Calculated properties

Zr2Co2Sn (Cmmm), (110) surface, 14.9 Å film by HSE06 -> computed electronic band gap 0.00 eV
AsF6K (C2/m, No. 12), (001)-oriented surface, thickness t = 12.6 Å by PBEsol -> computed electronic band gap 5.49 eV
Mg2SeS (P-4m2) by LDA -> computed electronic band gap 2.60 eV
MoTaW2 (Imm2, No. 44), (010)-oriented surface, thickness t = 6.7 Å by HSE06 -> computed electronic band gap 0.00 eV
NiPtSe4 (P1) by HSE06 -> computed electronic band gap 0.00 eV
LuO2 (C2/m, No. 12) by HSE06 -> computed electronic band gap 5.90 eV
Br4HK5 (I4/mmm, No. 139), (001)-oriented surface, thickness t = 16.0 Å by optB88-vdW -> computed electronic band gap 3.43 eV
Al4Pt2Ti (R-3m, No. 166), (0001)-oriented surface, thickness t = 13.8 Å by HSE06 -> computed electronic band gap 0.00 eV